Calculated properties

We ran PBE0-D3(BJ)//ωB97X-D3(BJ) on the gas-phase ion-pair formation e⁻ + HfH(NMe2)2 → HfH(NMe2)⁺ + NMe2⁻ + e⁻ (remark: not checked against measurements) and found that its thermochemical threshold energy at 0 K is 9.78 eV.
We ran ωB97M-V//ωB97X-D3(BJ) on the gas-phase dissociative ionization e⁻ + Ru(PhEt)(chd) → Ru(PhEt) + chd⁺ + 2 e⁻ (PhEt: ethylbenzene, chd: 1,3-cyclohexadiene) (remark: not checked against measurements; the double hybrid and the other functionals disagree) and found that its thermochemical threshold energy at 0 K is 11.40 eV.